## 4H-silicon carbide (P6$_{3}$mc, #186), chlorine–carbon complex (Cl$_{C}$–C$_{Si}$), 4H polytype, charge 0, spin 1/2, on the hexagonal site of C and the quasi-cubic site of Si, about Cs symmetry, nucleus: Cl with 3 Si at 2.18 to 2.51 Å, part of the defect, 2.51 Å from the atom with the most spin
DD-PBE0 on HSE06 geometries results
C$_{Q}$(³⁵Cl): 26.0 MHz
atomic spin population (Voronoi partitioning): 0.019 electrons